DFT results

Calculations on Bi substituting for Sb in Cu3SbS4 in Pmn21 (1 in 4) with r2SCAN yield a lattice constant a of 7.546 Å, a unit-cell edge length b of 6.546 Å, a unit-cell parameter c of 6.307 Å, a mean distance between the dopant and its 4 nearest neighbours of 2.705 Å and a relative change in volume per atom of 0.624 %.

Calculations on Ni_Rh in RhAgCaH6 in F-43m (1 out of 4) with r2SCAN yield a calculated maximum gap around the Fermi energy of 2.127 eV and a calculated HOMO-LUMO energy gap ΔEHL of 0.000 eV.

With HSE06, we obtain for S substituting for Te in ZrTe in P-6m2 (1 in 18) an electronic density of states near the Fermi level (within about 0.4 eV) of 0.154 states/eV per atom.

Calculations on OsO2Br2 in Fmmm with r²SCAN+D3(BJ) yield a V/N of 20.7 Å^3/atom.

With PBEsol, we obtain for MgZrAuIn in F-43m a V/N of 19.8 Å^3/atom.

With r2SCAN, we obtain for I_S (site 1 of 3) in wurtzite-stannite ZnCu2GeS4 (1 out of 16) a lattice constant a of 7.469 Å, a unit-cell edge length b of 6.598 Å, a unit-cell parameter c of 6.248 Å, a mean distance between the dopant and its 4 nearest neighbours of 2.702 Å and a relative change in volume per atom of 3.849 %.

With r2SCAN, we obtain for Ga3Zn3V in R-3m a lattice constant a of 5.284 Å and a unit-cell parameter c of 13.50 Å.

With HISS, we obtain for CaYSeS in R3m an electronic density of states near the Fermi level (within about 0.2 eV) of 0.304 states/eV per atom and an average vF of 7.099 10⁵ m/s.

Calculations on the CuAu4Pd3(0 1 0) surface in C2/m (4.0 Å thin film) with PBEsol yield a vacuum work function of 5.45 eV.

With r2SCAN, we obtain for neutral Ag_Mg (next to 4 Ag, 7 Mg and 3 Rh) in Ag2RhMg6 in P-3m1 (vs. pure elements, 36 atoms/cell) a ΔEf of 0.75 eV.

Calculations on Ba substituting for La in LiLa2FeO6 in R-3 (1 in 8) with PBEsol+DMFT (remark: not the ground state) yield a largest screened d-shell local moment in the paramagnetic phase of 2.788 μB and a largest instantaneous d-electron local moment of 3.069 μB.

Calculations on neutral V_Cd (site 2 of 2) in HgCd2S3 in P6_3mc (vs. pure elements, 36 atoms/cell) with r2SCAN yield a ΔEf of 4.37 eV.

With HISS, we obtain for a neutral K vacancy in KRuO3 in R-3 (70-atom cell) (remark: doubtful: the cells may differ in a second way, such as a distortion that only some of them made, so their differences needn't come from the stated change) an electronic density of states near the Fermi level (within about 0.4 eV) of 0.139 states/eV per atom.

With rVV10, we obtain for GaNi3Te2 in P6_3/mmc an electronic density of states near the Fermi level (within about 0.4 eV) of 0.677 states/eV per atom, an isotropic shear modulus μ (Hill approximation) of 25.68 GPa, a VRH Young's modulus of 66.60 GPa, an elastic modulus C11 of 138.4 GPa, an elastic modulus C12 of 70.18 GPa and an elastic modulus C13 of 19.81 GPa.

With MACE-MPA-0+D3(BJ) (machine-learned potential), we obtain for Br substituting for Se (site 2 of 5) in Ga7AlTe3Se5 in P3m1 (1 in 15) a substitutional energy of 0.30 eV.

Calculations on the TiRbSe2(0 0 1) surface in C2/c (11.0 Å thin film) with r2SCAN yield a conduction band minimum below the vacuum level of 4.00 eV.